Computed values

At the DFT-r2SCAN level, orthorhombic In5PAs2Sb2 (space group No. 44) shows a cell length a of 4.417 Å, a b-axis lattice constant of 22.06 Å and a lattice parameter c of 6.245 Å.
At the DFT-PBEsol level, Au substituting for Pt (6-fold site) in PuPt5 (space group F-43m) (1 in 20) (remark: not the ground state) shows a cell length a of 7.430 Å, a doped-site bond distance d_avg, averaged over the 6 nearest neighbours of 2.650 Å and a lattice volume change on a per-atom basis of 0.605 %.
According to DFT-r2SCAN, As_{S} (4-fold site) in orthorhombic BaCo2S3 (space group No. 63) (1-in-12 replacement) has a cell length a of 8.578 Å, a b-axis lattice constant of 10.93 Å, a lattice parameter c of 5.275 Å, a doped-site bond distance d_avg, averaged over the 4 nearest neighbours of 2.286 Å and a lattice volume change on a per-atom basis of -5.190 %.
At the DFT-HSE06 level, Pt_{Ca} in orthorhombic Ca2Al2O5 (space group No. 46) (1-in-8 replacement) shows a cell length a of 14.37 Å, a b-axis lattice constant of 5.378 Å, a lattice parameter c of 5.278 Å, a doped-site bond distance d_avg, averaged over the 7 nearest neighbours of 2.395 Å and a lattice volume change on a per-atom basis of 0.375 %.